First-principles data

r²SCAN predicts that ordered YIn₀.₇₅Ga₀.₂₅ [P4/mmm, no. 123] has a modulus of rigidity of 26.1 GPa, an elastic modulus of 68.8 GPa, a transverse contraction ratio of 0.32, a ρ_calc of 6.27 g/cm³, a bulk modulus B of 63.4 GPa and a universal anisotropy index A^U of 4.2. r²SCAN gives CaCuIn [P6̄2m, no. 189] a Bader partial charge averaged over Ca sites of 1.34 e, a Bader partial charge averaged over Cu sites of -0.88 e and a Bader partial charge averaged over In sites of -0.46 e.